First-principles data

DFT-HSE06 run on Cd5Hg2S6Se [Imm2], +2% strain along the [100] axis, no transverse cell relaxation finished: calculated direct band gap = 1.196 eV, energy relative to the unstrained structure = 2.845 meV atom⁻¹, uniaxial stress (tension positive) = 1.732 GPa
DFT-PBEsol run on LiNSeTh [R-3m], +6.75% shear, axes [11-20] and [1-100] finished: lowest zone-center optical phonon frequency (negative if imaginary) = 81.34 cm⁻¹
HSE06+BSE run on AlF6RbSn [P1] finished: EB of the lowest-lying direct exciton = 1.403 eV, excitation energy of the lowest-lying bright excitonic state = 4.733 eV, refractive index n at 589 nm with electron-hole interaction = 1.712
r2SCAN+SOC run on Ag5Zn [Pmmm] finished: density of states N(E) averaged over approximately EF ± 0.2 eV = 0.234 states/eV per atom
DFT-HSE06 run on Li2SnN2 [P-3m1] finished: calculated bandgap energy = 3.20 eV
DFT-HSE06 run on YPdZnGa2 [I-4m2] (remark: doubtful: it includes the strain energy of another functional's geometry) finished: heat of formation = -0.72 eV per atom
B3LYP run on stannite CuInMn2Se4 finished: V/N = 26.4 Å³/atom
HSEsol run on 2H-AlCuO2, -0.8% equibiaxial strain in (10-10) finished: calculated direct band gap = 3.828 eV, energy relative to the unstrained structure = 2.062 meV atom⁻¹, average in-plane stress (tensile positive) = -4.318 GPa
WC run on TiRhAl2 [P-6m2] finished: density of states N(E) averaged over approximately EF ± 0.2 eV = 0.833 states/eV per atom, average vF = 3.241 10⁵ m/s
PBEsol+D3 run on Ag3Na3Sb2 [R-3m] (remark: doubtful: the gap is so narrow that the bands may be inverted) finished: directional harmonic mean hole mass ⟨1/mh*⟩⁻¹ = 0.240 m₀
DFT-PBEsol run on Ga3AlP2Sb2 [P3m1] finished: V/N = 24.2 Å³/atom
DFT-r2SCAN run on GaIn2Zr [I4/mmm], pressurized to 0.5 GPa finished: density of states N(E) averaged over approximately EF ± 0.2 eV = 0.276 states/eV per atom, average vF = 7.943 10⁵ m/s
r2SCAN+D4 run on KLaO2 [P63/mmc] finished: lowest zone-center optical phonon frequency (negative if imaginary) = 37.33 cm⁻¹, average high-frequency dielectric constant = 3.473, isotropically averaged refractive index n(λ → ∞) = 1.863, double refraction (ne − no) = -0.194
DFT-PBEsol run on SiZn2 [Fm-3m] (remark: without LO-TO splitting) finished: highest phonon wavenumber at q = 0 (without LO–TO splitting) = 253 cm⁻¹
DFT-HSE06 run on CaGePd3 [P4mm] finished: calculated bandgap energy = 0.00 eV
rev-vdW-DF2 run on C3Nb2V2 [R3m] finished: density of states N(E) averaged over approximately EF ± 0.2 eV = 0.613 states/eV per atom
rMS-RPBEl run on Au6As2O6SeS [R3] finished: heat of formation = -0.18 eV per atom
HSE12 run on IrNiVW [Pmmm] (remark: without LO-TO splitting) finished: highest phonon wavenumber at q = 0 (without LO–TO splitting) = 281 cm⁻¹
DFT-PBEsol run on Nb2Ta4V [Cmmm] finished: V/N = 17.3 Å³/atom
optPBE-vdW run on SnGeSe2 [Cm] finished: heat of formation = -0.26 eV per atom
LAK run on CNVW [Pmn21], in the unit cell of NbWCN finished: density of states N(E) averaged over approximately EF ± 0.2 eV = 0.107 states/eV per atom
DFT-r2SCAN run on GaLiPtZr [F-43m], +3% equibiaxial strain in (001) finished: calculated bandgap energy = 1.45 eV
DFT-PBEsol run on CdIrZn2 [I-4m2] finished: orientationally averaged ρλ figure of merit = 12.71 10⁻¹⁶ Ω m², resistivity–mean free path product in the basal plane = 12.61 10⁻¹⁶ Ω m², product of resistivity and electron mean free path along the c direction = 12.92 10⁻¹⁶ Ω m², Poisson's ratio νH in the Hill approximation = 0.392
BEEF-vdW run on PbSe [I4/mmm] finished: heat of formation = -0.60 eV per atom; vs observed: PbSe (Fm-3m): formation enthalpy = -102.9 kJ/mol, or -0.5332 eV/atom (298 K)
DFT-HSE06 run on GaO2V [R-3m] (remark: doubtful: the cells may be in different spin or electronic states, so their differences needn't come from the stated change) finished: lowest zone-center optical phonon frequency (negative if imaginary) = 62.88 cm⁻¹
DFT-r2SCAN run on Ga2BN2P [Imm2], -1% uniaxial strain along [001] (remark: without LO-TO splitting) finished: highest phonon wavenumber at q = 0 (without LO–TO splitting) = 815 cm⁻¹
DFT-PBEsol run on BrLiO2Sr2 [R-3m] finished: low-frequency dielectric constant = 7.5
DFT-r2SCAN run on Ag3NaSe4Si [P-43m] finished: directional harmonic mean hole mass ⟨1/mh*⟩⁻¹ = 0.677 m₀
DFT-HSE06 run on CSi3 [P-6m2], +1.5% biaxial strain in the (0001) plane finished: lowest zone-center optical phonon frequency (negative if imaginary) = 86.99 cm⁻¹
MACE-MPA-0 (machine-learned potential) run on Cu3Ni [Pm-3m] finished: V/N = 11.7 Å³/atom
PET-MAD-S 1.6+D3(BJ) (machine-learned potential) run on S4Sc2Sr [I422] finished: lowest zone-center optical phonon frequency (negative if imaginary) = 52.48 cm⁻¹
DFT-r2SCAN run on As6Ga5In3P2 [R3m], +2.4% shear, axes [1-100] and [0001] (remark: without LO-TO splitting) finished: highest phonon wavenumber at q = 0 (without LO–TO splitting) = 363 cm⁻¹